[HSE12s] Hf2ZrCo in Cmc21: mean density of states in a window of roughly ±0.4 eV centred on E_F = 0.853 states/eV per atom, mixing energy relative to Zr3Co and Hf3Co in the Cmcm structure = -3.092 meV/atom